Calculated properties

| Compound | Symmetry | Method | Result |
|---|---|---|---|
| Au1 Ga1 P1 Pd4 | P4/mmm, No. 123 | r2SCAN | density 11.26 g/cm³; mean distance to the nearest neighbour 2.526 Å; lattice constant a 3.936 Å; lattice constant c 6.885 Å; mean distance from the Au site to its 12 nearest neighbours 2.812 Å |
| Ag1 S2 Sc1 | P-42_1m, No. 113 | r2SCAN | density 4.653 g/cm³; mean distance to the nearest neighbour 2.551 Å; lattice constant a 6.359 Å; lattice constant c 3.829 Å; mean distance from the S site to its 5 nearest neighbours 2.605 Å |